First-principles data

monoclinic YSc2Hf3N6 (No. 12) by PET-MAD-S 1.6 (machine-learned potential) (remark: without LO-TO splitting) -> highest Γ-point phonon frequency 589 cm^-1
Cd4HgSeTe4 (Cm) by Stillinger-Weber (force field) (remark: without LO-TO splitting) -> highest Γ-point phonon frequency 233 cm^-1
tetragonal Sc3RhGa2 (No. 123) by PET-OMAD-S (machine-learned potential) (remark: without LO-TO splitting) -> highest Γ-point phonon frequency 274 cm^-1
tetragonal Hf5Co4Zn (No. 123) by GGA-PBEsol (remark: without LO-TO splitting) -> highest Γ-point phonon frequency 187 cm^-1